{"formula": "Cu₈V₇ReO₃₂", "sg": "Cm, no. 8", "xc": "r2SCAN+U+rVV10", "ρ_calc [g/cc]": 5.02, "energy above the convex hull of competing phases [meV/atom]": 117}
{"formula": "zirconium digermanide", "sg": "Cmcm, no. 63", "xc": "r2SCAN+rVV10", "ρ_calc [g/cc]": 7.24, "energy above the convex hull of competing phases [meV/atom]": -61, "cohesive energy [eV/atom]": 5.36, "DOS at E_F [per eV per atom]": 0.26}
{"formula": "Na4CoO3", "sg": "Cc", "xc": "r2SCAN+rVV10", "ρ_calc [g/cc]": 2.90, "energy above the convex hull of competing phases [meV/atom]": 7, "cohesive energy [eV/atom]": 3.66}
{"formula": "AsTeS2", "sg": "P1", "xc": "r2SCAN meta-GGA", "ρ_calc [g/cc]": 3.41, "cohesive energy [eV/atom]": 2.81}
{"formula": "Mg₂SnGeN₄", "sg": "Pc, no. 7", "xc": "r2SCAN+rVV10", "ρ_calc [g/cc]": 4.83, "energy above the convex hull of competing phases [meV/atom]": 6, "cohesive energy [eV/atom]": 4.45}
{"formula": "NbGaSi", "sg": "Cmcm", "xc": "r2SCAN meta-GGA", "ρ_calc [g/cc]": 6.85, "energy above the convex hull of competing phases [meV/atom]": -4, "cohesive energy [eV/atom]": 5.13, "DOS at E_F [per eV per atom]": 0.22}
{"formula": "Pt₁₅SiB₁₆", "sg": "Cm, no. 8", "xc": "r2SCAN meta-GGA", "ρ_calc [g/cc]": 14.03, "energy above the convex hull of competing phases [meV/atom]": 94, "cohesive energy [eV/atom]": 6.06, "DOS at E_F [per eV per atom]": 0.21}
{"formula": "TaPd₈", "sg": "I4/mmm, no. 139", "xc": "OFR2", "ρ_calc [g/cc]": 12.88, "DOS at E_F [per eV per atom]": 0.69}
{"formula": "Zr₁₀Ir₃Pt₃", "sg": "P-62m, no. 189", "xc": "r2SCAN meta-GGA", "ρ_calc [g/cc]": 10.99, "energy above the convex hull of competing phases [meV/atom]": 29, "cohesive energy [eV/atom]": 6.81, "DOS at E_F [per eV per atom]": 0.94}
{"formula": "USnTe₄", "sg": "Imm2, no. 44", "xc": "r2SCAN+rVV10", "ρ_calc [g/cc]": 7.14, "energy above the convex hull of competing phases [meV/atom]": 31, "cohesive energy [eV/atom]": 3.85}
{"formula": "lanthanum formate", "sg": "R3m, no. 160", "xc": "r2SCAN meta-GGA", "ρ_calc [g/cc]": 3.28, "energy above the convex hull of competing phases [meV/atom]": 123, "cohesive energy [eV/atom]": 5.47}
{"formula": "KSn₃As₃", "sg": "Pnma, no. 62", "xc": "r2SCAN+rVV10", "ρ_calc [g/cc]": 5.08, "energy above the convex hull of competing phases [meV/atom]": -30, "cohesive energy [eV/atom]": 3.25}